Task: estimate the HSE06 (partly with r²SCAN force constants) + T-matrix result for a Ga$_\text{Si}$ center in 4H-silicon carbide (space group #186) (polytype 4H, h site of the Si sublattice, defect charge -1) (remark: not checked against measurements; the defect's scattering is probably a little low; a charged defect's resonance can depend on the cell's size; from a small supercell, whose images affect the defect strongly).
Answer: lowest phonon scattering resonance frequency (sharp or broad) from phase-shift analysis 6.1 THz

Task: estimate the HSE06 (partly with r²SCAN force constants) + T-matrix result for N on O's site in α-Al2O3 (space group R-3c) (charge +5, N relaxed off the site, like an interstitial beside a vacancy) (remark: not checked against measurements; the defect's scattering is probably a little low; a charged defect's resonance can depend on the cell's size).
Answer: lowest phonon scattering resonance frequency (sharp or broad) from phase-shift analysis 4.9 THz